When Si2H6 adsorbed on Ru(0001) precovered with 1.3 hfac per nm² (1.59 nm² cell, hfac: hexafluoroacetylacetonate) is calculated with r²SCAN+rVV10//rev-vdW-DF2 (remark: the same calculation in rev-vdW-DF2 missed its lab check on clean surfaces; an adsorbed state may be short-lived; only a state on top of the layer, and a chemisorbed one may have been missed; it may split as it lands), the adsorption energy ΔE_ads (exothermic negative) is -0.36 eV.